First-principles data

crystal	symmetry	system	method	remark	result	measured
tetragonal YbFe2Ge2	I4/mmm	-	r²SCAN	-	ΔHf -0.38 eV per atom	-
8H-SiC	P63mc	Co on Si's site, site 2b at 1/3 2/3 0.12	r²SCAN with HSE06 band edges	-	ZPL for capture of a valence-band hole (initial charge state 0) 1.35 eV; structural relaxation energy after a defect of charge 0 captures a hole 0.27 eV; average phonon energy for hole capture in charge state 0 86 meV; lower bound on the electron–phonon coupling strength (Huang–Rhys S) for hole capture at defect charge 0 3.1; classical activation energy for non-radiative capture of a hole by the defect with charge 0 1.09 eV; free-to-bound emission peak (radiative hole capture, initial q = 0) 1.08 eV	-
cubic Zn4P6N12S	I-43m	neutral sulfur monovacancy (V_S), S-rich limit	r²SCAN	-	unrelaxed formation energy E_f 5.11 eV; total magnetic moment change ΔM 0.0 μ_B	-
stannite Ag2ZnSnS4	-	self-trapped hole	r²SCAN	no self-trapped carrier was found	polaron binding energy 0.00 eV	-
monoclinic ZrO2	P21/c	C on O's site next to Sr on Zr's site	HSE06	-	total spin moment for q = +2 0 μ_B; total spin moment for q = 0 0 μ_B; total spin moment for q = -1 1 μ_B; total spin moment for q = -2 0 μ_B; total spin moment for q = -4 0 μ_B	-
Bi2O2(SeO4)	Ccce	(110) surface, ending in O over Bi, from the bulk band edges	r²SCAN	-	valence band maximum below the vacuum level 6.83 eV	-
cubic TiV2O4	Fd-3m	(311) slab, terminated by 4 O, with Ti, 3 V, Ti, 4 O and V beneath, from the bulk band edges	HSE06	-	E_vac − E_CBM 2.25 eV	-
orthorhombic Li2Sm2Ge3	Cmcm	(010) slab, terminated by 2 Li, with Ge beneath and, on the other side, Sm-terminated, with 2 Ge beneath	r²SCAN	-	γ_avg 1.25 J m-2; average isotropic surface stress (positive = tensile) 0.6 N/m	-
Mn3CoB4	Pm	(012) surface, ending in 2 B over 2 Mn	r²SCAN	-	vacuum work function 4.75 eV	-
monoclinic InGaZnO4	P2/m	magnesium–tungsten defect pair (Mg_Zn–W_In), atomically ordered alloy	HSE06	Mg_Zn–W_In(+3) may not be converged; shallow levels aren't counted	maximum stable defect charge q 3 e	-
monoclinic ZnRhF5	C2/c	rhodium-on-zinc antisite (Rh_Zn)	DD-RSH-CAM	-	trap level Et − Ev (0/+) 3.54 eV; trap depth Ec − Et (0/+) 3.10 eV	-
beta-Si3N4	P63/m	C on Si's site next to a vacancy of N	HSE06	C_Si–v_N can rearrange into a lower defect	binding energy of the complex for C_Si^{0} + V_N^{3+} → (C_Si-V_N)^{3+} (isolated defects minus complex) 3.21 eV; binding energy of the complex for C_Si^{0} + V_N^{+} → (C_Si-V_N)^{+} (isolated defects minus complex) 2.73 eV; binding energy of the complex for C_Si^{0} + V_N^{0} → (C_Si-V_N)^{0} (isolated defects minus complex) 2.47 eV; binding energy of the complex for C_Si^{0} + V_N^{-} → (C_Si-V_N)^{-} (isolated defects minus complex) 1.82 eV; binding energy of the complex for C_Si^{-} + V_N^{-} → (C_Si-V_N)^{2-} (isolated defects minus complex) 2.21 eV	-
Hf3SiO8	I-42m	(001) surface, ending in 2 O over HfSi, from the bulk band edges	r²SCAN	-	E_vac − E_CBM 2.88 eV	-
cubic TiSiO4	F-43m	oxygen self-interstitial (O_i)	r²SCAN with HSE06 band edges	-	trap level Et − Ev (0/+) 1.01 eV; trap depth Ec − Et (0/+) 4.85 eV; trap level Et − Ev (-/0) 3.36 eV; trap depth Ec − Et (-/0) 2.49 eV; trap level Et − Ev (2-/-) 4.00 eV; trap depth Ec − Et (2-/-) 1.85 eV	-
spurrite Ca5Si2O8(CO3)	-	lanthanum-on-calcium substitution (La_Ca), atomic position 4e: 0.04, 0.06, 0.26	r²SCAN with HSE06 band edges	-	ZPL for capture of a valence-band hole (initial charge state -1) 4.67 eV; structural relaxation energy after a defect of charge -1 captures a hole 1.94 eV; average phonon energy for hole capture in charge state -1 90 meV; lower bound on the electron–phonon coupling strength (Huang–Rhys S) for hole capture at defect charge -1 21.5; classical activation energy for non-radiative capture of a hole by the defect with charge -1 0.96 eV; free-to-bound emission peak (radiative hole capture, initial q = -1) 2.73 eV	-
orthorhombic Nd2US5	Pnma	(011) slab, Nd-terminated, with S beneath	r²SCAN	-	displacement of surface neodymium atoms away from the middle of the slab -0.35 Å	-
orthorhombic MgSn2O5	Cmcm	lithium-on-magnesium substitution (Li_Mg)	DD-RSH-CAM	further charges may be stable	trap level Et − Ev (-/+) 2.57 eV; trap depth Ec − Et (-/+) 2.65 eV	-
C14 Laves phase TaFe2	-	dilute Mn solute	r²SCAN	it replaces Ta	solution energy E_sol at solute saturation 0.12 eV; volume change -3.2 Å³ per solute atom; μ_solute 3.6 μ_B	-
cubic Hg3Se2Cl2	I213	hydrogen interstitial defect (H_i)	r²SCAN+rVV10 with HSE06 band edges	-	ZPL for capture of a valence-band hole (initial charge state -1) 2.01 eV; structural relaxation energy after a defect of charge -1 captures a hole 0.94 eV; average phonon energy for hole capture in charge state -1 23 meV; classical activation energy for non-radiative capture of a hole by the defect with charge -1 0.30 eV; free-to-bound emission peak (radiative hole capture, initial q = -1) 1.07 eV; spectral width of the emission at T = 300 K (h⁺ capture, initial q = -1) 0.54 eV	-
Fe2P-type Pt2Ge	P-62m	(0001) surface, ending in Pt3Ge2 over Pt3Ge	r²SCAN	-	vacuum work function 4.95 eV	-
HgCd2SeS2	Cmc21	F on S's site, in the growth that favours it most	r²SCAN+rVV10 with HSE06 band edges	-	formation energy (charge +1, Fermi level at VBM) -0.12 eV; formation energy (charge -1, Fermi level at VBM) 2.43 eV	-
monoclinic SrLaMnTaO6	Pc	(10-1) slab, O-terminated, with O beneath	r²SCAN+U	-	γ_avg 1.23 J m-2; average isotropic surface stress (positive = tensile) 1.1 N/m	-
β-Ga2O3	C2/m	carbon–germanium defect pair (C_O–Ge_Ga)	PBE0	-	binding energy of the complex for C_O^{0} + Ge_Ga^{+} → (C_O-Ge_Ga)^{+} (isolated defects minus complex) 0.52 eV; binding energy of the complex for C_O^{-} + Ge_Ga^{+} → (C_O-Ge_Ga)^{0} (isolated defects minus complex) 1.15 eV; binding energy of the complex for C_O^{2-} + Ge_Ga^{+} → (C_O-Ge_Ga)^{-} (isolated defects minus complex) 1.70 eV	-
β-MoO3	-	(110) slab, terminated by 2 O, with Mo2O3 beneath, from the bulk band edges	HSE06	-	valence band maximum below the vacuum level 8.74 eV	MoO3 (Pnma): ionisation energy 9.5 eV